Computed values

PBEsol gives a neutral Hf vacancy in Ti3HfCN3 (R3m) (under +4.5% of biaxial strain in the (0001) plane, 32-atom cell, from the pure elements) a formation energy of 3.86 eV.